Simulation summary

Q: What does HSE03 give for tetragonal Ag2ZnSn in I-4m2, #119?
A: The density of states within about 0.2 eV of the Fermi energy is 0.305 states/eV per atom and the ⟨v_F⟩ is 11.32 10⁵ m/s.

Task: estimate the PBEsol result for tetragonal CrPt4 in I4/m, #87 (remark: not the ground state).
Answer: density of states within about 0.2 eV of the Fermi energy 1.260 states/eV per atom, spin polarisation in the vicinity of the Fermi level 10.32 %, G_H 115.7 GPa, polycrystalline Young's modulus (Hill) 302.2 GPa, elastic stiffness coefficient c11 406.6 GPa and elastic stiffness coefficient c12 177.9 GPa